Simulation summary

LAK gives a (010)-oriented HfSnO4 surface (space group Cmmm, No. 65) (13.6 Å thin film) an electron affinity of 5.2 eV.

HSE06 hybrid DFT predicts that a (110)-oriented cubic aluminum nitride surface (space group F-43m, No. 216) (7.8 Å thin film) has an electron affinity of 2.8 eV. When AlN (phase not stated) is measured, the electron affinity is 1.9 eV (clean surface, approximate).

GGA-PBEsol predicts that the (0001) surface of Sc2O3 (space group P-3m1) (5.5 Å film) has an electron affinity of 3.2 eV.

BLYP gives a nanosheet of ordered InBr0.25Cl0.75 (remark: doubtful) an electron affinity of 2.3 eV.

PBE+D3 predicts that a sheet of Bi4S3Se3 (space group C2/m) (1 layer) has an electron affinity of 5.1 eV.

DFT-LDA predicts that a nanosheet of Hf2ZrSe6 (space group C2/m, No. 12) (thickness 1 layer) has an electron affinity of 5.3 eV.

RPBE predicts that a sheet of SnGeTeSe (remark: doubtful) has an electron affinity of 3.3 eV.

r2SCAN meta-GGA gives a (11-20)-oriented AlB2P2As surface (space group P3m1, No. 156) (8.3 Å thin film) an electron affinity of 4.7 eV.

GGA-PBEsol gives a (11-20)-oriented ScAlCTe surface (space group R3m, No. 160) (15.2 Å thin film) an electron affinity of 4.1 eV.

LAK predicts that I_S (next to 1 Pt and 2 Zr) in a sheet of ZrPtS2Se2 (with 25% iodine) (remark: doubtful) has an electron affinity of 5.2 eV.

GGA-PBEsol gives a (100) slab of LMP (LiMnPO4) (space group I-4, No. 82) (4.8 Å thin film) an electron affinity of 2.3 eV.

PBE+D3(BJ) predicts that a (110)-oriented theta-aluminium oxide surface (space group C2/m, No. 12) (8.6 Å thin film) has an electron affinity of 3.4 eV. In experiments on Al2O3 (amorphous), the electron affinity is 3 eV.

HSE06@PBE gives a (001) slab of stishovite (silicon dioxide) (4.0 Å thin film) an electron affinity of 4.4 eV. As measured, SiO2 (amorphous) has an electron affinity of 0.9 eV (300 K, approximate).

r2SCAN meta-GGA predicts that the (11-20) surface of rhombohedral Al4C3 (space group R-3m) (5.0 Å film) has an electron affinity of 4.2 eV.

HSE06 hybrid DFT gives a (11-20)-oriented Al2CTe surface (space group R3m, No. 160) (3.6 Å thin film) an electron affinity of 3.3 eV.

rSCAN predicts that a (100)-oriented KZnBi surface (space group P4/nmm, No. 129) (4.7 Å thin film) has an electron affinity of 2.8 eV.

HSE06@PBE gives a (010)-oriented MgZn2SeTe2 surface (space group Imm2, No. 44) (8.6 Å thin film) an electron affinity of 3.5 eV.

r2SCAN meta-GGA gives a (100)-oriented MgHg3ZnTe5 surface (space group Imm2, No. 44) (4.5 Å thin film) an electron affinity of 3.6 eV.

HSE06@PBE predicts that a (100)-oriented ordered Ge0.5Si0.5O2 surface (space group P2_1, No. 4) (8.8 Å thin film) has an electron affinity of 3.8 eV.

vdW-DF2 predicts that the (11-20) surface of InGaN2 (space group P3m1) (8.4 Å film) has an electron affinity of 4.9 eV.

GGA-PBEsol gives a (11-20) slab of thallium bismuth telluride (TlBiTe2) (space group R-3m, No. 166) (9.0 Å thin film) an electron affinity of 3.9 eV.

optB86b-vdW gives a (100)-oriented ordered ZnS0.8Te0.2 surface (space group I-4m2, No. 119) (7.8 Å thin film) an electron affinity of 3.8 eV.

GGA-PBEsol gives the (11-20) surface of wurtzite CdSe (space group P63mc) (6.4 Å film) an electron affinity of 4.1 eV. As measured, CdSe (hexagonal, P63mc) has an electron affinity of 4.95 eV.

HSEsol predicts that a (110) slab of coloradoite (mercuric telluride) (11.5 Å thin film) has an electron affinity of 4.3 eV. In the lab, HgTe (F-43m) shows an electron affinity of 5.5 eV.

GGA-PBE predicts that a (0001)-oriented ordered Si0.5Ge0.5 surface (space group R-3m, No. 166) (hydrogen-terminated film, 6.5 Å thick) has an electron affinity of 3.5 eV.

WC gives a sheet of BC15 (close pair) an electron affinity of 5.3 eV.

GGA-PBEsol predicts that a (11-20)-oriented InGa2Al2As5 surface (space group R3m, No. 160) (4.1 Å thin film) has an electron affinity of 3.7 eV.

GGA-PBEsol predicts that a (010)-oriented Cd2ZnS2Se surface (space group Imm2, No. 44) (12.1 Å thin film) has an electron affinity of 4.3 eV.

PBE+D3 predicts that a (10-10)-oriented wurtzite zinc(II) oxide surface (space group P6_3mc, No. 186) (5.7 Å thin film) has an electron affinity of 4.5 eV. Experimentally, it has an electron affinity of 4.6 eV (single crystal, (10-10) face, sputtered and annealed, extrapolated to time zero after annealing, ARUPS).

rVV10 gives a nanosheet of rhombohedral molybdenum(IV) sulfide (thickness 1 layer) an electron affinity of 4.5 eV. Measurements on MoS2 (P63/mmc) find an electron affinity of 4 eV.

HSE06 hybrid DFT predicts that a nanosheet of BiSbSeTe2 (space group R3m, No. 160) (thickness 1 layer) (remark: doubtful) has an electron affinity of 4.2 eV.

GGA-PBE predicts that a nanosheet of ordered AlTe0.5Se0.5 has an electron affinity of 3.7 eV.